{"compound": "SnPt3Se8", "space_group": "#12", "method": "optB88-vdW", "V/N [Å3/atom]": 23}
{"compound": "MgAsP", "space_group": "#21", "method": "r²SCAN+rVV10", "V/N [Å3/atom]": 23}